RbIrO3 [Cmcm] / r2SCAN / magnetic moment: 0.02 μB per atom
Rb2Cr2O7 [C2/c] / r2SCAN+rVV10 / magnetic moment: 0.00 μB per atom
lanthanum titanium niobium oxide LaTiNbO6 [#33] / r2SCANh / magnetic moment: 0.00 μB per atom
molybdenum manganese gallium carbide MoMnGaC [#186] / r2SCAN / magnetic moment: 0.52 μB per atom
Ba2BiPtO6 [Fm-3m] / r2SCAN / magnetic moment: 0.06 μB per atom
cesium strontium hydride CsSrH3 [#221] / r2SCAN+rVV10 / magnetic moment: 0.00 μB per atom
Au-Pb-Bi compound Au3Pb2Bi [#156] / r2SCAN / magnetic moment: 0.00 μB per atom
Hf6Zr2N [P-3m1] / r2SCAN / magnetic moment: 0.00 μB per atom
Zr4CN2S2 [#166] / PBE / magnetic moment: 0.00 μB per atom
lithium manganese copper arsenide Li3MnCuAs2 [#62] / r2SCAN / magnetic moment: 0.00 μB per atom
titanium hydride Ti6H [#162] / r2SCAN / magnetic moment: 0.00 μB per atom
BaGaSi [P-6m2] / r2SCAN / magnetic moment: 0.00 μB per atom
InHCl2 [#71] / r2SCAN / magnetic moment: 0.00 μB per atom
yttrium copper tin sulfide YCuSnS3 [#63] / r2SCAN / magnetic moment: 0.00 μB per atom
AgReO4 [P-1] / r2SCAN / magnetic moment: 0.00 μB per atom
S4O11 [P1] / r2SCAN+rVV10 / magnetic moment: 0.00 μB per atom